Calculated properties

r2SCAN with HSE06 band edges predicts that V_{Er} in K4Er3ScO8 in R-3m (remark: 4f levels left out) has a transition level above valence band (-2/-3) of 2.09 eV and a transition level below conduction band (-2/-3) of 3.41 eV.
HSE06 gives the P_{Ge}–V_{Ge} complex in zinc-blende SiGe (atomically ordered alloy) (remark: P_Ge–v_Ge(-1) can rearrange into a lower defect; the host may rearrange around P_Ge–v_Ge(-1); P_Ge–v_Ge can rearrange into a lower defect; v_Ge(-1) can rearrange into a lower defect) a binding energy (positive if they attract) (Fermi level at mid-gap) of 0.86 eV.
r2SCAN with HSE06 band edges gives F_{O} in RbZn(HSeO3)2Cl in P2/c (4g (0.03, 0.22, 0.93)) a transition level above valence band (+1/0) of 2.56 eV, a transition level below conduction band (+1/0) of 3.34 eV, a transition level above valence band (0/-1) of 3.32 eV and a transition level below conduction band (0/-1) of 2.59 eV.
r2SCAN gives electron self-trapping in alpha-strontium carbodiimide in Pnma a trapping energy of 0.48 eV, a level below conduction band of 2.81 eV and a distortion energy of 2.33 eV.
HSE06 gives the weberite-type Ag2NiGaF7 (011) surface (top layer 2 F (out of 3 F), then F, from the bulk band edges) an electron affinity of 4.69 eV.
HSE06 predicts that O on F's site next to Y on Ca's site in CaF2 in Fm-3m (remark: the host may rearrange around O_F–Y_Ca(+2)) has a net spin moment (charge +2) of 0 μB.
HSE06 gives N_{Te} in Zn3TeS2 in Cc a transition level above valence band (0/-1) of 0.07 eV and a transition level below conduction band (0/-1) of 2.50 eV.
r2SCAN with HSE06 band edges predicts that S_{Cd} in Mg2CdS3 in Fdd2 has an emission width at 300 K (hole capture at charge -1) of 0.56 eV.